First-principles data

Si(001) surface with a 2×1 surface unit cell and Cl termination, reaction SiH2(g) + Cl* → SiH2Cl* (insertion in a surface bond) at a surface Si atom, 2.36 nm² cell; r2SCAN+rVV10 (remark: a structure isn't fully relaxed); ZPE(product) − ZPE(separated reactants): 0.18 eV
a-InGaZnO4 (cooling rate 270 K/ps), Ga atom (bonded to 4 O at 1.83 to 1.87 Å), defect-free, quenched sample 5; HSE06 on r2SCAN geometries (remark: such values missed their lab check; a learned potential made the glass); ⁷¹Ga NMR quadrupolar coupling parameter C_Q: -13.1 MHz
a-In–Ga–Zn–O with cation ratio In:Ga:Zn = 2:3:1, Ga atom (bonded to 4 O; 3.61 Å from the defect) at an O vacancy (charge 0; the missing O was bonded to 1 In, 1 Ga and 1 Zn; nearest metals Ga at 1.4 Å, Zn at 2.0 Å, In at 2.0 Å, In at 3.3 Å and Zn at 3.4 Å); HSE06 on r2SCAN geometries (remark: such values missed their lab check; a learned potential made the glass; the sign means little, as η is near 1); ⁷¹Ga NMR quadrupolar coupling parameter C_Q: 17.3 MHz
V_O+2H complex in a-InGaZnO (In:Ga:Zn = 5:1:6), 7 sampled sites that can trap electrons, Fermi level at the conduction band minimum; DD-PBE0 (remark: a learned potential made the glass; not checked against measurements); site fraction with stable q = +2: 100 %
Ca2Pd2Ga (C2/c), r2SCAN structure, axes b < c < a; DFT-r2SCAN; mean Fermi velocity vF: 5.97 ×10⁵ m/s
Os lattice-matched in-plane to an Ni(110) substrate; r2SCAN+rVV10; misfit strain εm, fcc (110) reference at equal volume per atom (tensile positive): -9.2 %
CCN(a) → CN(a) + C(a), RuAl(100), Al termination; rev-vdW-DF2 (remark: this method missed its lab check); forward barrier Ea,fwd, referenced to the adsorbed reactant: 1.82 eV
elementary step CH3CH2CH2CH* → CH3CH2CH2C* + H* on the Ru/Si-terminated (110) surface of RuSi in the CsCl structure type; r2SCAN+rVV10//rev-vdW-DF2 (remark: not checked against measurements); reaction energy for separately adsorbed reactants and products: -0.07 eV
Nb single atom on a free-standing 1H-TaS2 monolayer with a single O-for-S substitution in the top S layer; RPBE on rev-vdW-DF2 geometries (remark: not checked against measurements); Eb(top→bottom) through the sheet, referenced to the landing site: 3.06 eV; Eb(bottom→top) through the sheet, referenced to the landing site: 2.81 eV
amorphous In-Zn oxide (In:Zn = 1:1), O atom (bonded to 2 In and 2 Zn; 3.18 Å from the defect) at an O vacancy holding two H (charge +2; as one H on metal and a hydroxyl; the missing O was bonded to 2 In and 1 Zn; nearest metals Zn at 1.9 Å, In at 2.0 Å, In at 2.3 Å, In at 3.2 Å and In at 3.4 Å); LAK on r2SCAN geometries (remark: such values missed their lab check; a learned potential made the glass); ¹⁷O quadrupole coupling constant (C_Q): -2.14 MHz
dissociative attachment process e + ClF3 → F + ClF2⁻ in the gas phase; ωB97M-V//ωB97X-D3(BJ) (remark: not checked against measurements); 0 K thermochemical threshold energy: -2.63 eV
gas-phase dissociative ionization e⁻ + Ru(PhEt)(C4H6) → Ru(C4H6)⁺ + PhEt + 2 e⁻, PhEt: ethylbenzene, ligand: butadiene; PBE0-D3(BJ)//ωB97X-D3(BJ) (remark: not checked against measurements); 0 K thermochemical threshold energy: 9.38 eV